Computed values

We ran r2SCAN on Pt2NiIn (space group P4/mmm) and found that its density of states within about 0.2 eV of the Fermi level is 0.553 states/eV per atom, its mean Fermi velocity is 3.927 10⁵ m/s, its spin polarisation near the Fermi level is -55.85 % and its largest spin moment on one atom is 0.703 μB.

We ran LDA (VWN) on cubic CaCu4In (space group F-43m, No. 216) (-1.5% uniaxial strain along [001]) and found that its density of states within about 0.2 eV of the Fermi level is 0.471 states/eV per atom.

When rhombohedral Ti3N2 (space group R-3c, No. 167) (on the lattice of Zr3N2) is calculated with HSE12, the density of states within about 0.2 eV of the Fermi level is 0.345 states/eV per atom.

We ran PBEsol on orthorhombic Ge7C3 (space group Imm2, No. 44) and found that its density of states within about 0.2 eV of the Fermi level is 0.145 states/eV per atom, its shear modulus (Hill average) is 67.68 GPa, its Young's modulus (Hill average) is 169.1 GPa, its Poisson's ratio (Hill average) is 0.249, its Vickers hardness (empirical estimate) is 10.22 GPa and its longitudinal speed of sound in a polycrystal is 5.942 km/s.

We ran HSE06 on orthorhombic V2PdSi2 (space group Immm, No. 71) and found that its density of states within about 0.2 eV of the Fermi level is 0.321 states/eV per atom.

We ran TPSS on VIrO4 (space group Cmmm) (on the lattice of RuIrO4) and found that its density of states within about 0.2 eV of the Fermi level is 0.590 states/eV per atom, its spin polarisation near the Fermi level is 43.15 % and its largest spin moment on one atom is 0.920 μB.

When tetragonal In4BP5 (space group I-4m2, No. 119) (on the lattice of Ga4BP5) is calculated with EV93, the density of states within about 0.2 eV of the Fermi level is 0.042 states/eV per atom.

We ran MS-PBEl on orthorhombic Ta3In (space group Cmmm, No. 65) and found that its density of states within about 0.2 eV of the Fermi level is 0.902 states/eV per atom and its mean Fermi velocity is 3.986 10⁵ m/s.

When Hf2GaO (space group R3m) (on the lattice of Ti2GaO) is calculated with HSE06, the density of states within about 0.2 eV of the Fermi level is 0.492 states/eV per atom and the mean Fermi velocity is 3.552 10⁵ m/s.

We ran N12 on orthorhombic Y2Ir2Cd (space group Immm, No. 71) and found that its density of states within about 0.2 eV of the Fermi level is 0.627 states/eV per atom.

We ran PBEsol on tetragonal ZrTiZnGa (space group I-4m2, No. 119) and found that its density of states within about 0.2 eV of the Fermi level is 0.788 states/eV per atom, its mean Fermi velocity is 3.222 10⁵ m/s, its shear modulus (Hill average) is 50.82 GPa, its Young's modulus (Hill average) is 133.7 GPa, its elastic constant C11 is 179.0 GPa and its elastic constant C12 is 76.71 GPa.

We ran HSE12s on Mg4Pt3AuGa2 (space group C2) (+3% biaxial strain in the (001) plane, other dimensions held) and found that its density of states within about 0.2 eV of the Fermi level is 0.271 states/eV per atom, its energy relative to the unstrained cell is 22.29 meV/atom and its mean in-plane stress, positive in tension is 6.214 GPa.